formula; symmetry; case; theory; remark; result; experimental value
Fe2Co; I4/mmm; cobalt-site nickel, 1 of 9 replaced; r2SCAN; -; "DOS within ~0.4 eV of EF 0.460 states/eV per atom; spin polarisation of the electronic states near the Fermi level -43.49 %; net spin magnetisation per cell 66.81 Bohr magnetons; maximum site-projected spin moment 2.974 Bohr magnetons"; -
YPd6Cu6; C2/m; neutral vacancy on the copper sublattice (site 1 of 2), 26-atom supercell; r²SCAN+D3(BJ); -; DOS within ~0.4 eV of EF 0.304 states/eV per atom; -
MnFe3Ni2; P4mm; nickel-site platinum (next to 6 Fe, 4 Mn and 4 Ni), with 25% platinum; AM05; -; "DOS within ~0.4 eV of EF 1.153 states/eV per atom; spin polarisation of the electronic states near the Fermi level -38.01 %; net spin magnetisation per cell 25.22 Bohr magnetons; maximum site-projected spin moment 3.141 Bohr magnetons"; -
Ti7As2S2; Imm2; neutral S vacancy, 33-atom cell; HSE06; -; DOS within ~0.4 eV of EF 0.503 states/eV per atom; -
HfTiN; P3m1; neutral Ti-on-Hf antisite, 27-atom cell; HISS; -; DOS within ~0.4 eV of EF 0.500 states/eV per atom; -
NiAuSn3; P2_1/c; -; HSE06; -; DOS within ~0.4 eV of EF 0.361 states/eV per atom; -
MnCo2Sn; P4/mmm; -; HSE12s; -; "DOS within ~0.4 eV of EF 0.405 states/eV per atom; spin polarisation of the electronic states near the Fermi level -46.69 %; maximum site-projected spin moment 4.022 Bohr magnetons"; MnCo2Sn (L2_1, Fm-3m): ordered moment = 4 μB (for Mn)
cubic palladium diselenide; -; palladium-site titanium, 1 of 8 replaced; rev-vdW-DF2; -; DOS within ~0.4 eV of EF 0.637 states/eV per atom; -
MoIr5Al4; P4/mmm; neutral Mo vacancy, 40-atom cell; PBEsol; -; DOS within ~0.4 eV of EF 0.337 states/eV per atom; -
La2Rh3CuAl4; P-4m2; rhodium-site silver (4-fold site), 1 of 12 replaced; PBEsol; -; DOS within ~0.4 eV of EF 0.733 states/eV per atom; -
AgTlO2; R-3m; -; v2-sregTM; -; DOS within ~0.4 eV of EF 0.264 states/eV per atom; -
TiSn3S4Se4; Pm; Bi substituting for Sn (site 3 of 3), 1 in 6; rVV10; -; DOS within ~0.4 eV of EF 0.391 states/eV per atom; -
FeRh5Pt4; P4/mmm; platinum-site nickel (site 2 of 2), with 25% nickel; PBEsol; not the ground state; "DOS within ~0.4 eV of EF 1.477 states/eV per atom; spin polarisation of the electronic states near the Fermi level 3.57 %; net spin magnetisation per cell 2.187 Bohr magnetons; maximum site-projected spin moment 2.384 Bohr magnetons"; -
Nb4CuSi; P4/mcc; copper-site silver, 1 of 8 replaced; SG4; -; DOS within ~0.4 eV of EF 0.871 states/eV per atom; -
Mg2Zr3Pd3; P63/mcm; -; r2SCAN; -; DOS within ~0.4 eV of EF 0.746 states/eV per atom; -
Hf3Se; Cmcm; -; r2SCAN; -; DOS within ~0.4 eV of EF 0.606 states/eV per atom; -